Calculations on the reaction Al(acac)(CH3)* → Al(acac)* + CH3* on Mo(111) (acac: acetylacetonate) with harmonic transition-state theory on r2SCAN+rVV10//rev-vdW-DF2 (remark: the same calculation in rev-vdW-DF2 missed its lab check on barriers) yield a log10 of the forward rate coefficient in s⁻¹ at 200 °C of 6.0, a log10 of the forward rate coefficient in s⁻¹ at 300 °C of 7.2, a log10 of the forward rate coefficient in s⁻¹ at 400 °C of 8.1 and a log10 of the backward rate constant in site⁻¹ s⁻¹ at 300 °C and unit coverages of 8.1. With harmonic transition-state theory on r2SCAN+rVV10//rev-vdW-DF2, we obtain for the reaction Ru(CH3)Cp(CO)* → Ru(CH3)(Cp)* + CO* on Ru(0001) (remark: the same calculation in rev-vdW-DF2 missed its lab check on barriers) a log10 of the forward rate coefficient in s⁻¹ at 200 °C of 10.8, a log10 of the forward rate coefficient in s⁻¹ at 300 °C of 11.3, a log10 of the forward rate coefficient in s⁻¹ at 400 °C of 11.6 and a log10 of the backward rate constant in site⁻¹ s⁻¹ at 300 °C and unit coverages of 6.2. With harmonic transition-state theory on optB88-vdW//rev-vdW-DF2, we obtain for the elementary step CH2CHCH2O* + * → CH2CHCHO* + H* on Cu(111) (remark: the same calculation in rev-vdW-DF2 missed its lab check on barriers) a log10 of the forward rate coefficient in s⁻¹ at 200 °C of 4.2, a log10 of the forward rate coefficient in s⁻¹ at 300 °C of 5.8, a log10 of the forward rate coefficient in s⁻¹ at 400 °C of 6.9 and a log10 of the backward rate constant in site⁻¹ s⁻¹ at 300 °C and unit coverages of 7.0. Calculations on Si3H8* → SiH3SiH2SiH2* + H* on Si-terminated C54-TiSi2(111) with 10.3 Cl/nm² preadsorbed (surface cell area 1.36 nm²) with harmonic transition-state theory on rev-vdW-DF2 (remark: this method missed its lab check on clean surfaces' barriers; the surface itself rearranges; the layer rearranges into a lower form than its reference; an adsorbed state may be short-lived; it may split as it lands; the layer has a lower arrangement that the search missed; counts from the reactant's rearranged layer; the top may be too high, as its layer is in a higher form than the reactant's; may include a further rebuilding of the surface) yield a log10 of the forward rate coefficient in s⁻¹ at 200 °C of -8.3, a log10 of the forward rate coefficient in s⁻¹ at 300 °C of -4.8 and a log10 of the forward rate coefficient in s⁻¹ at 400 °C of -2.3. With harmonic transition-state theory on rev-vdW-DF2, we obtain for the reaction cyclo[CCHCHCHCH]* → cyclo[CCCHCHCH]* + H* on Ni/Si-terminated NiSi(111) precovered with 13.0 Si per nm² (1.16 nm² cell) (remark: this method missed its lab check on clean surfaces' barriers) a log10 of the forward rate coefficient in s⁻¹ at 200 °C of 2.8, a log10 of the forward rate coefficient in s⁻¹ at 300 °C of 4.6, a log10 of the forward rate coefficient in s⁻¹ at 400 °C of 5.9 and a log10 of the backward rate constant in site⁻¹ s⁻¹ at 300 °C and unit coverages of -0.3. Calculations on (CH3)3CN* → CH3C(CH2)(CH3)N* + H* on the Mo/N-terminated β-Mo2N(001) surface with harmonic transition-state theory on RPBE//rev-vdW-DF2 yield a log10 of the forward rate coefficient in s⁻¹ at 200 °C of 3.9, a log10 of the forward rate coefficient in s⁻¹ at 300 °C of 5.4, a log10 of the forward rate coefficient in s⁻¹ at 400 °C of 6.5 and a log10 of the backward rate constant in site⁻¹ s⁻¹ at 300 °C and unit coverages of 5.6. With harmonic transition-state theory on rev-vdW-DF2, we obtain for the elementary step cyclo[CH(CH2CH3)CH2CH2CH2CH2]* → cyclo[C(CH2CH3)CH2CH2CH2CH2]* + H* on the Ni(111) surface (remark: this method missed its lab check on barriers) a log10 of the forward rate coefficient in s⁻¹ at 200 °C of 3.2, a log10 of the forward rate coefficient in s⁻¹ at 300 °C of 4.9, a log10 of the forward rate coefficient in s⁻¹ at 400 °C of 6.0, a log10 of the backward rate constant in site⁻¹ s⁻¹ at 300 °C and unit coverages of 8.6 and a log10 of the reactive sticking coefficient at 300 °C of -5.4. Calculations on the surface reaction cyclo[CCHCHCHCH](a) → CHCHCHCHC(a) on the Ir(211) facet with harmonic transition-state theory on RPBE//rev-vdW-DF2 yield a log10 of the forward rate coefficient in s⁻¹ at 200 °C of 2.0, a log10 of the forward rate coefficient in s⁻¹ at 300 °C of 4.0, a log10 of the forward rate coefficient in s⁻¹ at 400 °C of 5.3 and a decadic logarithm of the backward rate coefficient in s⁻¹ at 300 °C of 0.0.